Computed values

Within HSE06, the point defect V_S^× in ordered PbS0.5Te0.5 [P-1] (cell size N_atoms = 32) is found to have a theoretical largest energy gap near the Fermi level of 0.617 eV and a theoretical energy gap between occupied and unoccupied states of 0.522 eV.